DFT results

Formula; Space group; Case; Functional; Remark; Surface energy σ [J/m²]; observed
Mn (manganese); Fm-3m; (1 1 1) face, thickness t = 6.1 Å; DFT (PBEsol); doubtful: it includes the strain energy of another functional's geometry; 3.10; -
wurtzite gallium phosphide; -; (11-20) face, thickness t = 5.8 Å; MS2; doubtful: it includes the strain energy of another functional's geometry; 0.83; GaP (zinc-blende, F-43m): surface energy = 1.9 J/m² ((110) face)
NaI (sodium iodide); Fm-3m; (1 1 0) face, thickness t = 11.3 Å; PET-OMat-S (machine-learned potential); -; 0.18; -
CuO (cupric oxide); P42/mmc; (1 0 1) face, thickness t = 10.1 Å; PET-OMat-S (machine-learned potential); -; 0.67; -
scandium indium nitride Sc3InN4; C2/m; (0 1 0) face, thickness t = 6.4 Å; PET-OMAD-S+D3(BJ) (machine-learned potential); -; 3.01; -
copper zinc sulfide CuZnS2; P3m1; (11-20) face, thickness t = 5.5 Å; PET-OMat-S (machine-learned potential); -; 0.45; -
TiTaAl4 intermetallic; Amm2; (0 1 0) face, thickness t = 7.8 Å; DFT (PBE); doubtful: it includes the strain energy of another functional's geometry; 1.75; -
cadmium zinc selenide CdZn4Se5; I-4m2; (1 0 0) face, thickness t = 4.1 Å; MACE-MPA-0+D3(BJ) (machine-learned potential); -; 0.45; -
BeGeAs2; R3m; (11-20) face, thickness t = 5.8 Å; DFT (PBE); -; 0.73; -
Ag (silver); -; (0 0 1) face, thickness t = 4.1 Å; PET-OMAD-S (machine-learned potential); -; 1.17; Ag (Fm-3m): mean surface energy = 1.14 J/m² (crystal-vapor)
indium gallium aluminum nitride InGaAl2N4; I-4; (1 0 0) face, thickness t = 11.3 Å; DFT (PBEsol); doubtful: it includes the strain energy of another functional's geometry; 2.63; -
ZrSiC2; P63mc; (10-10) face, thickness t = 8.6 Å; MACE-MPA-0 (machine-learned potential); -; 0.66; -